Nb-Co-In compound Nb2Co2In in P4/mbm, (101)-oriented surface, thickness t = 8.4 Å; PBEsol; E_surf: 2.31 J/m2
palladium tungsten phosphide PdWP2 in P63/mmc, Bi-for-P substitution (Bi_P), on 1 of 16 sublattice sites; r2SCAN; lattice parameter along the a axis: 3.441 Å; c-axis lattice parameter: 12.13 Å; average distance from the impurity site to the 6 nearest atoms: 2.752 Å; per-atom volume change ΔV/V0: 2.833 %
hafnium zirconium titanium nitride HfZrTi3N5 in I4mm, C-for-N substitution (C_N) (next to 1 Hf, 4 Ti and 1 Zr), doped with 10% carbon; r2SCAN; lattice parameter along the a axis: 3.106 Å; c-axis lattice parameter: 22.04 Å; average distance from the impurity site to the 6 nearest atoms: 2.208 Å; per-atom volume change ΔV/V0: 0.622 %
CrCo5 in Cm; MACE-MPA-0 (machine-learned potential); mean atomic volume: 10.8 Å³ per atom
scandium indium nitride Sc2InN3 in Pmmn, (100)-oriented surface, thickness t = 9.6 Å; LDA; ionization potential (IP): 4.35 eV
potassium calcium tin oxide K2CaSnO4 in P2/m; HSE06; calculated largest energy gap near the Fermi level: 3.703 eV; calculated energy gap between occupied and unoccupied states: 3.703 eV
HfGe3O8 in C2/m, neutral H interstitial, 36-atom cell, from the pure elements; revTPSS (remark: doubtful: it includes the strain energy of another functional's geometry); defect formation enthalpy ΔHf: 1.71 eV
Fe-Pt-Ni compound FePt3Ni2 in Cmmm, neutral Ni-on-Fe antisite defect (Ni_Fe), 36-atom host supercell; HSE12s (remark: doubtful: the cells may be in different spin or electronic states, so their differences needn't come from the stated change); average DOS within approximately ±0.4 eV of the Fermi level: 0.255 states/eV per atom; spin polarization near the Fermi level: -24.53 %; net μ_spin per cell: 42.92 μB; largest on-site spin moment: 3.861 μB
hafnium silicide Hf3Si2 in P4/mbm, Ge-for-Si substitution (Ge_Si), on 1 of 12 sublattice sites; HSE06; substitutional energy: 0.22 eV
WMo2S6 in Cm, sheet, 1 layer; rVV10; cleaving energy: 0.45 J/m2
chromium germanide CrGe2 in Pnma; PBEsol; ΘD (elastic): 523.9 K
FePt3 in P63/mmc; TASK; average DOS within approximately ±0.2 eV of the Fermi level: 0.516 states/eV per atom; spin polarization near the Fermi level: -21.17 %; largest on-site spin moment: 3.668 μB; vs expt.: FePt3 (Cu3Au type, Pm-3m): ordered moment 3.3 μB (for Fe, 0 K, saturation moment)
gamma-VH2, Sn-for-vanadium substitution (Sn_V), on 1 of 16 sublattice sites; PBEsol; substitutional energy: 4.98 eV
MgCu2Se2 in R-3m, (11-20) surface, 7.8 Å film; optB86b-vdW (remark: doubtful: it includes the strain energy of another functional's geometry); E_surf: 0.63 J/m2
calcium platinum bismuth oxide Ca4PtBiO in I4mm; r²SCAN+D3(BJ); average DOS within approximately ±0.4 eV of the Fermi level: 0.307 states/eV per atom
lanthanum nickel indium sulfide La3NiInS7 in P63; PBEsol (remark: not the ground state); E_form: -1.56 eV/atom